First-principles data

crystal & symmetry & system & method & result \\
\hline
tetragonal Ti2Ir2BiSb & P-4m2, No. 115 & with the lattice vectors of Hf2Ir2BiSb & r2SCAN meta-GGA & wavenumber of the lowest-lying optical phonon at the Brillouin zone centre (negative if imaginary) 64.94 cm^-1 \\
CsS$_2$Sc & P6$_3$/mmc, No. 194 & uniaxially strained by -1.5% along [1$\bar{1}$00] & HISS & wavenumber of the lowest-lying optical phonon at the Brillouin zone centre (negative if imaginary) 49.48 cm^-1 \\
HfAu4 & I4/m & +1% uniaxial strain along [001], other dimensions held & PET-OMat-S (machine-learned potential) & wavenumber of the lowest-lying optical phonon at the Brillouin zone centre (negative if imaginary) 66.00 cm^-1 \\
Nb2Fe3Sn2 & R3m & - & DFT (PBEsol) & wavenumber of the lowest-lying optical phonon at the Brillouin zone centre (negative if imaginary) 133.5 cm^-1 \\
chalcopyrite ZnSnAs2 & I-42d & +1% biaxial strain in the (001) plane, other dimensions held & HSE06 hybrid DFT & wavenumber of the lowest-lying optical phonon at the Brillouin zone centre (negative if imaginary) 67.98 cm^-1 \\
Rh2PdAl & P4/mmm & - & r2SCAN meta-GGA & wavenumber of the lowest-lying optical phonon at the Brillouin zone centre (negative if imaginary) 130.7 cm^-1 \\
rocksalt gallium nitride & Fm$\bar{3}$m, No. 225 & +4.5% isotropic strain within the (110) plane & PET-OMat-S (machine-learned potential) & wavenumber of the lowest-lying optical phonon at the Brillouin zone centre (negative if imaginary) -172.2 cm^-1 \\
PtCu2Al & Pmm2 & - & PET-OMat-S (machine-learned potential) & wavenumber of the lowest-lying optical phonon at the Brillouin zone centre (negative if imaginary) 99.09 cm^-1 \\
Co$_2$In$_3$Ni & C2/m, No. 12 & - & DFT (PBEsol) & wavenumber of the lowest-lying optical phonon at the Brillouin zone centre (negative if imaginary) 47.29 cm^-1 \\
Br$_3$Mg$_3$P & Pm, No. 6 & - & DFT (PBEsol) & wavenumber of the lowest-lying optical phonon at the Brillouin zone centre (negative if imaginary) 36.76 cm^-1; one-third of the trace of the high-frequency dielectric tensor 3.864; polarization-averaged long-wavelength refractive index 1.966 \\
Cd2SrWO6 & C2/m & - & r2SCAN meta-GGA & wavenumber of the lowest-lying optical phonon at the Brillouin zone centre (negative if imaginary) 33.80 cm^-1; one-third of the trace of the high-frequency dielectric tensor 4.854; polarization-averaged long-wavelength refractive index 2.203 \\
AuIn$_2$Pd & P$\bar{3}$m1, No. 164 & - & DFT (PBEsol) & wavenumber of the lowest-lying optical phonon at the Brillouin zone centre (negative if imaginary) 93.65 cm^-1 \\